First-principles data

* atomic O adsorbed on diamond(100)-(2×1), with one H on each dimer atom, coverage 0.99 per nm², reacted: OH (with H from the surface, on C): r2SCAN+rVV10 shortest bond from adsorbate O to surface C 1.42 Å, shortest bond from adsorbate O to surface H 0.96 Å